Simulation summary

At the hybrid DFT (HSE06) level, a Ta-for-Al substitution (Ta_{Al}) in Al₄Sb₃As (No. 215) (an ordered alloy) (remark: spin-orbit coupling matters here, and is left out; less sure for a partly filled d or f shell) shows a transition level above valence band (+1/0) of 0.46 eV and a transition level below conduction band (+1/0) of 0.97 eV.
According to DD-RSH-CAM, a Sn-for-Mg substitution (Sn_{Mg}) in Mg₃CdTe₄ (No. 215) (an ordered alloy) (remark: spin-orbit coupling matters here, and is left out; a charge may not be stable) has a transition level above valence band (0/-1) of 3.26 eV, a transition level below conduction band (0/-1) of 0.10 eV, a transition level above valence band (-1/-2) of 3.26 eV and a transition level below conduction band (-1/-2) of 0.09 eV.
At the DD-RSH-CAM level, a Ba-for-Al substitution (Ba_{Al}) in CuAu-ordered GaAlAs₂ (No. 115) (an ordered alloy) (remark: this method missed its lab check) shows a transition level above valence band (+1/0) of 0.36 eV, a transition level below conduction band (+1/0) of 1.65 eV, a transition level above valence band (0/-1) of 0.83 eV and a transition level below conduction band (0/-1) of 1.18 eV.
At the hybrid DFT (HSE06) level, Ag on Zn's site next to Na on Zn's site in zinc-blende ZnS (F-43m) (in its lowest form at each charge) (remark: the pair may not be bound; not checked against measurements) shows a transition level above valence band (-1/-2) of 1.28 eV, a pressure coefficient of the transition level's height above the valence band (-1/-2) of 10 meV/GPa and a pressure coefficient of the transition level's depth below the conduction band (-1/-2) of 53 meV/GPa.
At the DD-r²SCAN level, a Tc-for-Si substitution (Tc_{Si}) in beta-Si₃N₄ (net spin 2 μB at charge +1 and 1 μB at charge 0) shows a transition level above valence band (+1/0) of 2.22 eV and a transition level below conduction band (+1/0) of 4.73 eV.
According to hybrid DFT (HSE06), a Cr interstitial defect (Crᵢ) in ferroelectric SrBi₂Ta₂O₉ (remark: a lower state may be missing; less sure for a partly filled d or f shell; the host's gap is unsure; this method missed its lab check) has a transition level above valence band (+5/+4) of 1.36 eV, a transition level below conduction band (+5/+4) of 2.40 eV, a transition level above valence band (+4/+3) of 1.88 eV, a transition level below conduction band (+4/+3) of 1.88 eV, a transition level above valence band (+3/+2) of 2.61 eV and a transition level below conduction band (+3/+2) of 1.14 eV.
At the HSE06 on r²SCAN geometries level, W_i in amorphous GeS₂ (mean over cells' lowest sites) (remark: not checked against measurements; a learned potential made the glass; the guest binds to a flaw of the glass in some cells; charge or spin leaves the guest in some cells; an electronic state is unsure) shows a transition level above valence band (+1/0) of 0.50 eV.
According to HSEsol, the S–Be complex (S_{C}–Be_{Si}) in 4H-SiC (No. 186) (in its lowest form at each charge) (remark: not checked against measurements) has a transition level above valence band (+1/0) of 0.07 eV, a pressure coefficient of the transition level's height above the valence band (+1/0) of -3 meV/GPa and a pressure coefficient of the transition level's depth below the conduction band (+1/0) of 5 meV/GPa.
At the r²SCAN with HSE06 band edges level, a Ti-for-Ta substitution (Ti_{Ta}) in B-Ta₂O₅ (No. 15) (remark: less sure for a partly filled d or f shell; the host's gap is unsure; this method missed its lab check) shows a transition level above valence band (+1/-1) of 0.95 eV and a transition level below conduction band (+1/-1) of 3.79 eV.
According to DD-r²SCAN, an oxygen divacancy (V_{O}–V_{O}) in HfZrO₄ (No. 7) (on the O site with 2 Hf + 1 Zr neighbours at a mean 2.11 Å and the O site with 2 Hf + 2 Zr neighbours at a mean 2.19 Å, net spin 1 μB at charge -1 and 0 μB at charge -2, in a metastable form at charge -1) (remark: one charge is never the lowest (negative U)) has a transition level above valence band (-1/-2) of 5.31 eV and a transition level below conduction band (-1/-2) of 1.02 eV.
At the hybrid DFT (HSE06) level, F on O's site next to a vacancy of O in α-quartz SiO2 (P3221) (net spin 1 μB at charge 0 and 0 μB at charge -1, in a metastable form at charge -1) shows a transition level above valence band (0/-1) of 6.16 eV and a transition level below conduction band (0/-1) of 1.66 eV.
At the PBEsol on r²SCAN geometries level, Ti_i in Si-rich a-SiN:H with 13 at.% H (mean over cells' lowest sites) (remark: not checked against measurements; the glass is a bond-switching model; the guest binds to a flaw of the glass in some cells; an electronic state is unsure; inside a band) shows a transition level above valence band (+4/+3) of -1.04 eV.
According to DD-r²SCAN, Mg on Al's site next to interstitial H in α-Al2O3 (R-3c) (net spin 1 μB at charge -1 and 0 μB at charge -2, in a metastable form at charge -1) (remark: one charge is never the lowest (negative U); the pair isn't bound at some charges) has a transition level above valence band (-1/-2) of 6.40 eV and a transition level below conduction band (-1/-2) of 3.74 eV.
At the hybrid DFT (HSE06) level, the vacancy–Mg complex (V_{O}–Mg_{Hf}) in m-HfO₂ (on the O site with 3 Hf neighbours at a mean 2.08 Å, net spin 1 μB at charge +1 and 0 μB at charge 0) (remark: one charge is never the lowest (negative U)) shows a transition level above valence band (+1/0) of 0.73 eV and a transition level below conduction band (+1/0) of 4.99 eV.
At the hybrid DFT (HSE06) level, a Ru interstitial defect (Ruᵢ) in diamond cubic Si (No. 227) (net spin 1 μB at charge +1 and 2 μB at charge 0) shows a transition level above valence band (+1/0) of 0.11 eV and a transition level below conduction band (+1/0) of 1.03 eV. When Si (Fd-3m) is measured, the defect level above the valence band is 0.26 eV (for Ru, donor, probably interstitial, activation energy).
According to DD-r²SCAN, W on Cd's site in zinc-blende CdTe (F-43m) (in its lowest form at each charge) (remark: not checked against measurements) has a transition level above valence band (+2/+1) of 0.86 eV, a pressure coefficient of the transition level's height above the valence band (+2/+1) of -60 meV/GPa and a pressure coefficient of the transition level's depth below the conduction band (+2/+1) of 144 meV/GPa.
According to DD-r²SCAN, a Cr-for-B substitution (Cr_{B}) in cubic BAs (net spin 2 μB at charge +1 and 3 μB at charge 0) (remark: may be a broken-symmetry spin state) has a transition level above valence band (+1/0) of 0.38 eV and a transition level below conduction band (+1/0) of 1.50 eV.
At the r²SCAN with HSE06 band edges level, a Rh-for-Te substitution (Rh_{Te}) in paratellurite (TeO₂) (remark: less sure for a partly filled d or f shell; an unsure finite-size correction; the carriers may be the host's own; a charge may not be stable; the host's gap may be too narrow) shows a transition level above valence band (-3/-5) of 3.56 eV and a transition level below conduction band (-3/-5) of 0.60 eV.
According to hybrid DFT (HSE06), Mn on Li's site in ferroelectric LiNbO3 (R3c) (remark: a less sure level; less sure for a partly filled d or f shell; a charge may not be stable; the carriers may be the host's own; the host's gap is unsure; this method missed its lab check) has a transition level above valence band (+5/+4) of 0.50 eV, a transition level below conduction band (+5/+4) of 4.63 eV, a transition level above valence band (+4/+3) of 0.58 eV and a transition level below conduction band (+4/+3) of 4.55 eV.
According to hybrid DFT (HSE06), the vacancy–S complex (V_{As}–S_{As}) in zinc-blende GaAs (No. 216) (net spin 1 μB at charge +1 and 0 μB at charge 0) (remark: one charge is never the lowest (negative U)) has a transition level above valence band (+1/0) of 0.35 eV and a transition level below conduction band (+1/0) of 1.00 eV.
According to hybrid DFT (HSE06), an Ag-for-In substitution (Ag_{In}) in bixbyite In₂O₃ (No. 206) (on the In site with 6 O neighbours at a mean 2.18 Å, net spin 1 μB at charge +1 and 0 μB at charge 0, in a metastable form at charge 0) has a transition level above valence band (+1/0) of 1.08 eV and a transition level below conduction band (+1/0) of 1.52 eV.
According to DFT (r2SCAN), an Os-for-Ga substitution (Os_{Ga}) in zinc-blende GaP (net spin 0 μB at charge +1 and 1 μB at charge 0) (remark: this method missed its lab check) has a transition level above valence band (+1/0) of 0.78 eV and a transition level below conduction band (+1/0) of 1.07 eV.
At the DD-RSH-CAM level, a Pt-for-Al substitution (Pt_{Al}) in In₃AlAs₄ (No. 215) (an ordered alloy) (remark: spin-orbit coupling matters here, and is left out; less sure for a partly filled d or f shell; a charge may not be stable; a lower state may be missing) shows a transition level above valence band (+2/+1) of 0.04 eV and a transition level below conduction band (+2/+1) of 1.12 eV.
At the G0W0@r²SCAN + r²SCAN relaxation energies level, a Si-for-Zn substitution (Si_{Zn}) in Zn₄SeS₃ (No. 215) (an ordered alloy) (remark: the host's gap may be too narrow; not converged with the cell's size; not checked against measurements) shows a transition level above valence band (+2/0) of 2.33 eV.
According to r²SCAN+rVV10 on r²SCAN geometries, an extra Ru atom in amorphous ZrSiO4 (mean over cells' lowest sites) (remark: not checked against measurements; a learned potential made the glass) has a transition level above valence band (+4/+3) of 0.78 eV, a transition level above valence band (+3/+2) of 1.63 eV, a transition level above valence band (+2/+1) of 2.02 eV, a transition level above valence band (+1/0) of 2.82 eV and a transition level above valence band (0/-1) of 3.62 eV.
According to HSE06 + a hydrogenic model with r²SCAN's band mass, a Zn-for-Al substitution (Zn_{Al}) in GaAlSb₂ (No. 115) (an ordered alloy) (remark: spin-orbit coupling matters here, and is left out; not checked against measurements) has a transition level above valence band (0/-1) of 0.02 eV and a transition level below conduction band (0/-1) of 1.07 eV.
At the DD-RSH-CAM level, a substitutional I atom (I_{C}) in cubic diamond (C) (remark: not converged with the cell's size) shows a transition level above valence band (+3/+2) of 1.03 eV, a transition level below conduction band (+3/+2) of 4.53 eV, a transition level above valence band (+2/+1) of 2.12 eV and a transition level below conduction band (+2/+1) of 3.44 eV.
According to hybrid DFT (HSE06), an Ir-for-Al substitution (Ir_{Al}) in InAlP₂ (No. 115) (remark: spin-orbit coupling matters here, and is left out; less sure for a partly filled d or f shell; a charge may not be stable) has a transition level above valence band (-1/-2) of 2.05 eV and a transition level below conduction band (-1/-2) of 0.21 eV.
At the DD-r²SCAN level, the F–O complex (Fᵢ–O_{F}) in alpha-CaF₂ (in its lowest form at each charge) (remark: the spin is unsure; not checked against measurements) shows a transition level above valence band (0/-1) of 5.81 eV, a pressure coefficient of the transition level's height above the valence band (0/-1) of 11 meV/GPa and a pressure coefficient of the transition level's depth below the conduction band (0/-1) of 60 meV/GPa.
According to DFT (r2SCAN), the vacancy–Ti complex (V_{O}–Ti_{Hf}) in HfSiO₄ (No. 141) (in its lowest form at each charge) (remark: not checked against measurements) has a transition level above valence band (+1/0) of 2.41 eV, a pressure coefficient of the transition level's height above the valence band (+1/0) of -54 meV/GPa and a pressure coefficient of the transition level's depth below the conduction band (+1/0) of 79 meV/GPa.
At the r²SCAN+rVV10 with HSE06 band edges + a hydrogenic model with r²SCAN's band mass level, a Bi-for-Cd substitution (Bi_{Cd}) in wurtzite CdSe (remark: spin-orbit coupling matters here, and is left out) shows a transition level above valence band (+1/0) of 1.57 eV and a transition level below conduction band (+1/0) of 0.02 eV.
At the DFT (r2SCAN) level, normal-density amorphous SiO₂ prepared by bond switching with a single Mo interstitial (mean over cells' lowest sites) (remark: not checked against measurements; the glass is a bond-switching model) shows a transition level above valence band (+2/+1) of 2.35 eV and a transition level above valence band (+1/0) of 3.74 eV.